Relaxed structures from a DFT study of Mg on Si's site at the perfect screw dislocation in Si (Fd-3m)

They can include metastable forms and reference structures, such as a clean host or a free molecule. Learned potentials proposed many of the starting structures, and made any amorphous part.

The defect in the dipole's cell (MgSi575, charge -1, net moment 1 μB), relaxed in r2SCAN:
576
Lattice="20.3435 -18.8596 1.9249 19.8426 18.8596 -1.9245 0 0 15.3992" pbc="T T T"
Si 28.891 9.818 -0.949
Si 13.282 8.965 -0.698
Si 26.658 9.071 -0.73
Si 13.28 6.609 -0.631
Si 15.502 9.774 -0.553
Si 24.408 13.013 -0.57
Si 17.765 5.875 -0.463
Si 24.446 5.921 -0.53
Si 19.984 6.682 -0.451
Si 19.973 9.039 -0.492
Si 22.195 9.845 -0.532
Si 15.497 12.133 -0.521
Si 22.186 12.204 -0.48
Si 17.715 12.935 -0.441
Si 17.795 3.52 -0.324
Si 17.69 15.291 -0.309
Si 19.902 16.105 -0.285
Si 13.572 -0.454 0.047
Si 15.737 0.36 -0.033
Si 39.037 0.385 0.013
Si 19.834 18.457 -0.04
Si 5.59 0.441 0.085
Si 32.354 0.423 0.074
Si 24.664 -3.502 0.388
Si 13.505 -2.812 0.359
Si 5.484 2.784 0.361
Si 34.545 3.518 0.416
Si 26.891 -2.703 0.524
Si 28.851 0.591 0.539
Si 11.319 -3.7 0.645
Si 32.334 2.734 0.585
Si 7.717 3.506 0.608
Si 11.307 -6.019 0.722
Si 7.711 5.88 0.702
Si 29.146 -6.666 0.823
Si 30.018 6.675 0.856
Si 30.022 9.033 0.928
Si 9.054 -6.683 1.049
Si 9.927 6.649 1.046
Si 9.928 9.013 0.964
Si 31.365 -5.902 1.184
Si 31.342 -3.535 1.245
Si 27.765 6.011 1.181
Si 12.166 9.749 1.191
Si 25.544 9.855 1.24
Si 12.206 2.675 1.347
Si 27.76 3.689 1.261
Si 14.412 5.839 1.339
Si 25.542 12.219 1.304
Si 6.76 -2.664 1.382
Si 16.634 6.643 1.437
Si 23.326 6.707 1.403
Si 16.626 9 1.387
Si 23.318 9.065 1.375
Si 18.846 9.806 1.432
Si 14.377 12.914 1.395
Si 4.54 -3.484 1.504
Si 33.569 -2.791 1.529
Si 25.58 2.786 1.531
Si 14.429 3.482 1.487
Si 21.107 5.903 1.48
Si 18.836 12.161 1.476
Si 21.053 12.968 1.468
Si 10.286 -0.549 1.604
Si 18.92 2.734 1.634
Si 21.132 3.546 1.609
Si 21.024 15.323 1.609
Si 25.534 0.422 1.821
Si 16.786 -0.433 1.947
Si 23.358 -0.384 1.909
Si 33.515 -0.443 1.872
Si 2.185 0.416 1.91
Si 12.406 0.352 1.881
Si 18.993 0.383 1.893
Si 6.674 -0.34 2.03
Si 35.725 0.364 1.95
Si 19.149 -16.122 2.188
Si 21.362 -15.307 2.206
Si 21.288 -3.537 2.203
Si 16.837 -2.785 2.181
Si 23.499 -2.726 2.245
Si 21.346 -12.951 2.335
Si 19.096 -6.694 2.337
Si 21.314 -5.891 2.344
Si 14.623 -3.588 2.288
Si 35.661 2.712 2.284
Si 4.358 3.573 2.286
Si 16.894 -12.199 2.38
Si 23.565 -12.149 2.408
Si 16.885 -9.846 2.428
Si 23.568 -9.79 2.438
Si 19.105 -9.048 2.382
Si 14.634 -5.942 2.42
Si 14.675 -12.991 2.478
Si 25.797 -6.626 2.506
Si 10.153 -2.772 2.514
Si 12.415 -9.086 2.628
Si 25.788 -8.983 2.573
Si 12.418 -6.738 2.633
Si 28.051 -3.49 2.57
Si 31.16 3.532 2.6
Si 28.034 -5.86 2.692
Si 8.813 2.864 2.655
Si 31.152 5.884 2.722
Si 8.709 0.559 2.933
Si 28.892 9.835 2.907
Si 7.933 -5.863 3.04
Si 28.777 0.627 2.961
Si 11.061 5.844 3.039
Si 32.512 -6.762 3.099
Si 28.908 2.934 3.132
Si 26.657 9.09 3.147
Si 7.944 -3.495 3.158
Si 30.26 -2.761 3.198
Si 11.063 3.479 3.18
Si 13.29 6.62 3.226
Si 26.654 6.738 3.156
Si 13.284 8.978 3.158
Si 24.439 5.932 3.327
Si 15.506 9.777 3.297
Si 22.191 9.839 3.315
Si 15.498 12.134 3.328
Si 24.405 13.002 3.269
Si 34.701 -3.586 3.445
Si 24.455 3.575 3.447
Si 17.759 5.867 3.385
Si 19.979 6.676 3.395
Si 19.97 9.033 3.356
Si 22.183 12.197 3.367
Si 17.717 12.938 3.411
Si 3.39 -2.717 3.487
Si 15.568 2.694 3.47
Si 17.784 3.511 3.521
Si 17.691 15.294 3.545
Si 36.917 -2.785 3.56
Si 22.245 2.768 3.557
Si 19.902 16.106 3.57
Si 26.741 -0.334 3.741
Si 3.237 -0.377 3.823
Si 20.1 -0.403 3.847
Si 36.89 -0.431 3.815
Si 15.61 0.353 3.824
Si 22.287 0.417 3.812
Si 19.843 18.457 3.842
Si 13.384 -0.46 3.929
Si 5.403 0.435 3.9
Si 32.511 0.37 3.895
Si 39.09 0.385 3.855
Si 22.49 -16.094 4.105
Si 17.955 -3.568 4.122
Si 20.166 -2.754 4.097
Si 18.034 -15.34 4.151
Si 24.643 -3.485 4.235
Si 13.493 -2.803 4.208
Si 30.395 -0.549 4.161
Si 5.471 2.793 4.211
Si 18.011 -12.983 4.284
Si 24.687 -12.933 4.335
Si 20.23 -12.177 4.272
Si 20.225 -9.82 4.309
Si 22.447 -9.016 4.349
Si 15.759 -6.72 4.334
Si 22.443 -6.657 4.295
Si 17.977 -5.922 4.255
Si 34.524 3.496 4.268
Si 13.544 -12.223 4.449
Si 15.762 -9.075 4.369
Si 24.666 -5.849 4.387
Si 26.864 -2.667 4.351
Si 32.302 2.694 4.417
Si 26.911 -12.152 4.504
Si 13.542 -9.874 4.51
Si 26.913 -9.797 4.514
Si 11.259 -3.523 4.46
Si 7.657 3.682 4.494
Si 11.266 -5.897 4.558
Si 7.67 6 4.566
Si 29.151 -6.687 4.68
Si 30.014 6.677 4.708
Si 29.143 -9.046 4.758
Si 9.932 9.018 4.814
Si 30.018 9.035 4.778
Si 9.05 -6.662 4.907
Si 9.924 6.661 4.89
Si 31.404 -6.022 5.003
Si 27.786 5.937 5.044
Si 31.409 -3.698 5.07
Si 27.787 3.581 5.136
Si 12.166 9.758 5.054
Si 25.527 9.883 5.094
Si 6.768 -2.695 5.204
Si 12.217 2.645 5.226
Si 14.415 5.821 5.19
Si 16.627 8.998 5.238
Si 23.311 9.069 5.227
Si 25.527 12.234 5.161
Si 14.383 12.908 5.25
Si 4.545 -3.501 5.344
Si 14.439 3.461 5.344
Si 21.098 5.907 5.331
Si 16.635 6.638 5.289
Si 23.315 6.712 5.256
Si 18.849 9.804 5.283
Si 18.84 12.162 5.327
Si 21.06 12.971 5.319
Si 33.594 -2.81 5.383
Si 25.572 2.796 5.379
Si 8.687 0.529 5.455
Si 18.91 2.736 5.481
Si 21.12 3.552 5.46
Si 21.031 15.328 5.46
Si 33.656 -0.451 5.729
Si 6.566 -0.372 5.737
Si 18.97 0.384 5.723
Si 25.634 0.444 5.652
Si 16.781 -0.434 5.754
Si 23.427 -0.371 5.751
Si 2.202 0.414 5.814
Si 35.825 0.361 5.79
Si 12.304 0.322 5.877
Si 19.166 -16.124 6.037
Si 16.829 -2.784 6.024
Si 21.377 -15.314 6.055
Si 14.618 -3.591 6.135
Si 21.289 -3.531 6.056
Si 23.502 -2.715 6.102
Si 35.674 2.703 6.123
Si 4.357 3.571 6.143
Si 21.355 -12.958 6.185
Si 16.885 -12.208 6.233
Si 19.102 -9.049 6.235
Si 19.095 -6.693 6.19
Si 21.315 -5.887 6.196
Si 14.663 -13.007 6.336
Si 23.574 -12.156 6.258
Si 16.88 -9.851 6.28
Si 23.568 -9.8 6.287
Si 25.789 -6.657 6.35
Si 14.633 -5.944 6.263
Si 25.795 -9.019 6.417
Si 12.409 -6.723 6.437
Si 28.008 -3.509 6.391
Si 8.821 2.751 6.361
Si 12.408 -9.078 6.453
Si 28.014 -5.876 6.534
Si 10.164 -2.881 6.508
Si 31.122 3.49 6.45
Si 31.134 5.859 6.566
Si 30.359 -0.586 6.66
Si 10.268 -0.576 6.782
Si 28.888 9.828 6.756
Si 7.916 -5.858 6.9
Si 30.256 -2.898 6.915
Si 11.044 5.84 6.882
Si 32.511 -6.752 6.98
Si 7.914 -3.494 7.038
Si 28.894 2.798 7.044
Si 11.031 3.474 7.002
Si 26.643 6.752 6.973
Si 13.287 8.953 7.001
Si 26.65 9.095 6.978
Si 13.284 6.6 7.068
Si 15.503 9.77 7.147
Si 24.408 13.012 7.134
Si 17.766 5.874 7.24
Si 24.435 5.935 7.173
Si 19.973 9.039 7.211
Si 22.195 9.845 7.17
Si 15.497 12.13 7.184
Si 22.186 12.204 7.223
Si 34.709 -3.596 7.305
Si 3.407 -2.721 7.333
Si 15.586 2.702 7.333
Si 24.449 3.579 7.3
Si 19.985 6.682 7.252
Si 17.716 12.933 7.261
Si 36.919 -2.787 7.416
Si 22.238 2.769 7.402
Si 17.797 3.52 7.38
Si 17.687 15.289 7.4
Si 19.899 16.104 7.419
Si 32.384 0.314 7.604
Si 22.273 0.415 7.633
Si 13.574 -0.452 7.75
Si 3.364 -0.378 7.692
Si 20.073 -0.403 7.683
Si 26.622 -0.381 7.665
Si 36.885 -0.436 7.692
Si 15.741 0.362 7.671
Si 39.068 0.385 7.716
Si 19.83 18.455 7.677
Si 5.59 0.439 7.787
Si 20.158 -2.754 7.946
Si 28.723 0.57 7.863
Si 22.489 -16.092 7.968
Si 18.04 -15.339 7.995
Si 17.947 -3.564 7.971
Si 18.014 -12.984 8.131
Si 20.232 -12.18 8.117
Si 22.439 -6.666 8.144
Si 17.968 -5.92 8.105
Si 24.639 -3.507 8.082
Si 13.507 -2.81 8.06
Si 5.483 2.783 8.061
Si 34.517 3.468 8.102
Si 24.69 -12.933 8.195
Si 20.224 -9.825 8.157
Si 15.753 -9.079 8.22
Si 22.445 -9.022 8.196
Si 15.748 -6.722 8.185
Si 24.661 -5.867 8.233
Si 26.857 -2.701 8.216
Si 32.297 2.645 8.23
Si 13.524 -12.224 8.298
Si 11.32 -3.697 8.347
Si 7.716 3.504 8.308
Si 26.905 -12.135 8.402
Si 13.524 -9.86 8.356
Si 26.909 -9.786 8.392
Si 11.307 -6.015 8.424
Si 7.71 5.878 8.401
Si 29.146 -6.684 8.526
Si 29.145 -9.045 8.609
Si 30.015 6.675 8.557
Si 30.021 9.034 8.629
Si 9.926 6.646 8.745
Si 9.926 9.008 8.664
Si 9.053 -6.676 8.752
Si 31.375 -5.946 8.855
Si 31.365 -3.59 8.927
Si 27.754 3.696 8.944
Si 27.761 6.013 8.873
Si 12.166 9.742 8.882
Si 12.206 2.677 9.049
Si 14.412 5.841 9.044
Si 25.544 9.858 8.953
Si 25.542 12.221 9.011
Si 6.759 -2.663 9.084
Si 16.634 6.644 9.139
Si 23.326 6.709 9.112
Si 16.624 9 9.09
Si 23.317 9.067 9.08
Si 18.845 9.806 9.135
Si 14.37 12.912 9.096
Si 4.54 -3.485 9.208
Si 33.579 -2.813 9.228
Si 25.571 2.794 9.223
Si 14.428 3.484 9.191
Si 21.107 5.903 9.186
Si 18.833 12.162 9.18
Si 21.051 12.968 9.171
Si 10.286 -0.548 9.305
Si 18.922 2.735 9.34
Si 21.135 3.546 9.32
Si 21.021 15.322 9.313
Si 33.503 -0.465 9.53
Si 25.494 0.433 9.524
Si 23.332 -0.383 9.607
Si 2.181 0.413 9.62
Si 12.407 0.354 9.583
Si 18.996 0.385 9.609
Si 35.715 0.352 9.615
Si 16.789 -0.432 9.657
Si 6.673 -0.339 9.733
Si 19.157 -16.123 9.89
Si 21.367 -15.308 9.907
Si 21.285 -3.541 9.904
Si 16.837 -2.785 9.885
Si 23.495 -2.725 9.949
Si 21.347 -12.953 10.036
Si 19.091 -6.701 10.036
Si 21.309 -5.896 10.044
Si 14.624 -3.588 9.991
Si 35.651 2.697 9.975
Si 4.356 3.57 9.988
Si 16.879 -12.221 10.079
Si 23.565 -12.152 10.108
Si 16.875 -9.862 10.127
Si 23.565 -9.795 10.138
Si 19.097 -9.058 10.082
Si 14.634 -5.942 10.122
Si 14.655 -13.026 10.172
Si 25.79 -6.638 10.203
Si 28.034 -3.512 10.249
Si 10.154 -2.77 10.215
Si 12.414 -9.086 10.329
Si 25.784 -8.991 10.272
Si 12.418 -6.738 10.334
Si 28.775 0.575 10.306
Si 31.154 3.481 10.273
Si 28.024 -5.876 10.386
Si 8.812 2.866 10.355
Si 31.152 5.847 10.406
Si 8.709 0.561 10.634
Si 28.894 9.831 10.609
Si 7.932 -5.861 10.744
Si 11.059 5.847 10.741
Si 32.509 -6.773 10.794
Si 30.256 -2.824 10.827
Si 28.912 2.85 10.77
Si 7.944 -3.493 10.86
Si 11.061 3.481 10.881
Si 13.285 6.631 10.928
Si 26.67 6.712 10.868
Si 13.277 8.992 10.863
Si 26.665 9.072 10.853
Si 24.446 5.928 11.032
Si 15.502 9.78 10.998
Si 22.191 9.839 11.018
Si 15.49 12.137 11.032
Si 24.404 13.003 10.973
Si 17.759 5.868 11.087
Si 19.979 6.676 11.099
Si 19.969 9.033 11.058
Si 22.183 12.197 11.069
Si 17.709 12.941 11.111
Si 34.683 -3.589 11.166
Si 3.387 -2.717 11.19
Si 15.569 2.696 11.173
Si 17.785 3.511 11.225
Si 24.472 3.572 11.156
Si 17.68 15.297 11.248
Si 36.899 -2.787 11.264
Si 22.26 2.764 11.264
Si 19.893 16.107 11.271
Si 26.803 -0.34 11.366
Si 30.324 -0.585 11.494
Si 3.235 -0.378 11.53
Si 36.827 -0.435 11.524
Si 32.452 0.329 11.539
Si 15.61 0.354 11.529
Si 22.318 0.414 11.537
Si 19.82 18.457 11.541
Si 13.384 -0.46 11.631
Si 20.122 -0.402 11.561
Si 5.402 0.436 11.604
Si 39.045 0.378 11.56
Si 22.488 -16.097 11.808
Si 18.024 -15.348 11.847
Si 17.96 -3.569 11.824
Si 20.173 -2.754 11.802
Si 24.66 -3.487 11.929
Si 13.493 -2.803 11.909
Si 5.47 2.794 11.913
Si 18.004 -12.99 11.982
Si 24.685 -12.936 12.036
Si 20.225 -12.182 11.97
Si 20.222 -9.824 12.008
Si 22.444 -9.02 12.048
Si 15.759 -6.725 12.034
Si 22.443 -6.659 11.992
Si 17.978 -5.924 11.956
Si 26.885 -2.67 12.046
Si 34.506 3.476 11.961
Si 13.537 -12.241 12.143
Si 15.758 -9.082 12.068
Si 24.666 -5.853 12.084
Si 32.287 2.657 12.105
Si 26.909 -12.156 12.204
Si 13.54 -9.887 12.207
Si 26.91 -9.802 12.214
Si 11.26 -3.524 12.16
Si 7.656 3.684 12.195
Si 11.266 -5.898 12.259
Si 7.67 6.002 12.267
Si 29.146 -6.692 12.379
Si 30.026 6.651 12.399
Si 29.139 -9.048 12.457
Si 9.929 9.026 12.516
Si 30.021 9.016 12.472
Si 9.05 -6.665 12.608
Si 9.923 6.667 12.592
Si 31.398 -6.02 12.686
Si 27.818 5.864 12.741
Si 31.363 -3.706 12.774
Si 27.839 3.48 12.843
Si 12.157 9.783 12.76
Si 25.532 9.874 12.794
Si 6.768 -2.694 12.904
Si 12.215 2.646 12.925
Si 14.411 5.828 12.891
Si 16.625 8.999 12.937
Si 23.314 9.065 12.928
Si 25.529 12.228 12.86
Si 4.545 -3.5 13.045
Si 14.436 3.466 13.043
Si 21.102 5.905 13.032
Si 16.632 6.64 12.988
Si 23.321 6.707 12.959
Si 18.847 9.806 12.982
Si 18.837 12.164 13.024
Si 14.372 12.917 12.951
Si 21.058 12.972 13.017
Si 33.542 -2.812 13.095
Si 25.603 2.776 13.082
Si 8.688 0.531 13.155
Si 18.916 2.735 13.182
Si 21.129 3.549 13.162
Si 21.031 15.329 13.156
Si 6.568 -0.371 13.437
Si 18.979 0.383 13.428
Si 25.767 0.434 13.353
Si 33.508 -0.452 13.469
Si 16.787 -0.436 13.455
Si 23.52 -0.374 13.461
Si 35.718 0.349 13.505
Si 2.186 0.414 13.513
Si 12.301 0.322 13.576
Si 19.151 -16.13 13.737
Si 16.831 -2.786 13.723
Si 21.365 -15.321 13.754
Si 14.619 -3.594 13.834
Si 21.307 -3.528 13.757
Si 23.528 -2.719 13.804
Si 35.65 2.7 13.828
Si 4.354 3.572 13.843
Si 21.347 -12.966 13.883
Si 16.878 -12.215 13.931
Si 19.1 -9.051 13.934
Si 19.1 -6.694 13.89
Si 21.321 -5.886 13.896
Si 14.656 -13.022 14.031
Si 23.566 -12.165 13.957
Si 16.878 -9.856 13.979
Si 23.56 -9.811 13.987
Si 25.778 -6.678 14.044
Si 14.633 -5.947 13.961
Si 12.408 -9.087 14.15
Si 25.784 -9.034 14.117
Si 12.409 -6.73 14.135
Si 28.017 -3.541 14.093
Mg 30.273 -0.463 14.063
Si 8.822 2.753 14.061
Si 27.992 -5.89 14.227
Si 10.163 -2.882 14.206
Si 31.142 3.476 14.166
Si 31.141 5.848 14.266
Si 10.266 -0.577 14.482
Si 7.916 -5.86 14.599
Si 30.231 -2.926 14.621
Si 11.043 5.844 14.581
Si 32.491 -6.72 14.689
Si 7.915 -3.495 14.737
Si 11.031 3.476 14.702
Si 26.662 6.72 14.661
Si 28.94 2.743 14.814
Si 34.689 -3.587 15.003
Si 3.406 -2.718 15.03
Si 15.585 2.701 15.028
Si 24.467 3.564 14.997
Si 36.901 -2.784 15.118
Si 22.252 2.763 15.1
Si 22.314 0.409 15.324
Si 3.364 -0.375 15.385
Si 20.1 -0.403 15.377
Si 26.78 -0.369 15.414
Si 36.839 -0.432 15.389
Si 20.166 -2.753 15.643
Si 22.483 -16.092 15.666
Si 18.023 -15.346 15.694
Si 17.952 -3.563 15.668
Si 18.007 -12.988 15.829
Si 20.227 -12.183 15.815
Si 22.445 -6.663 15.845
Si 17.971 -5.919 15.803
Si 24.688 -12.932 15.895
Si 20.224 -9.825 15.856
Si 15.754 -9.078 15.918
Si 22.445 -9.021 15.896
Si 15.75 -6.722 15.884
Si 24.669 -5.864 15.93
Si 13.528 -12.227 15.998
Si 26.905 -12.132 16.103
Si 13.525 -9.862 16.054
Si 26.91 -9.782 16.092
Si 29.145 -9.031 16.311
